{"compound": "Ag", "space_group": "Fm-3m", "system": "free-standing 2.37 nm thick (111) film, 10 atomic layers", "method": "r2SCAN", "remark": "this method missed its lab check on elements' work functions", "work function [eV]": 4.33}
{"compound": "amorphous mixed oxide of indium, gallium and zinc in the atomic proportions 4:2:3", "system": "O atom (bonded to 2 In and 2 Zn; 3.02 Å from the defect) at an O vacancy (charge 0; the missing O was bonded to 4 In; nearest metals In at 2.2 Å, In at 2.2 Å, In at 2.4 Å, In at 2.4 Å and In at 3.1 Å)", "method": "LAK on r2SCAN geometries", "remark": "such values missed their lab check; a learned potential made the glass", "quadrupole coupling C_Q of ¹⁷O [MHz]": 3.94}